First-principles data

crystal	system	functional	remark	result
unsupported 6-cation-layer HfO2 (001) slab cleaved from the antipolar Pbca phase	indexed with a = 10.0 Å, b = 5.2 Å, c = 5.0 Å, coverage of 2 H2O per 52 Å² on each surface	LDA on r2SCAN+rVV10 geometries	not checked against measurements	E − E_ref (ref.: bulk monoclinic P21/c with isolated H2O at 0 K) 242.4 meV per cation; total energy of the corresponding bulk phase relative to the bulk m-phase (P21/c) 28.9 meV per cation
isolated slab with 2 metal-atom layers built from bulk ferroelectric Pca21 Hf0.5Zr0.5O2 in the (010) orientation	2 H2O adsorbed for every 27 Å² of each face, alternately stacked Hf and Zr planes, polar direction parallel to c	r2SCAN+rVV10	not checked against measurements	E − E_ref (ref.: bulk monoclinic P21/c with isolated H2O at 0 K) -39.5 meV per cation; total energy of the corresponding bulk phase relative to the bulk m-phase (P21/c) 38.7 meV per cation
a free-standing (011) film of 8 cation layers cut from non-polar orthorhombic (Pbcn) ZrO2	indexed on a 5.0 × 5.6 × 5.2 Å cell, with 2 H2O taken up on each face per 38 Å² cell	r2SCAN on r2SCAN+rVV10 geometries	not checked against measurements; the Pbcn crystal isn't quite a minimum; it may have no barrier to the lower form; only metastable	E − E_ref (ref.: bulk monoclinic P21/c with isolated H2O at 0 K) 220.4 meV per cation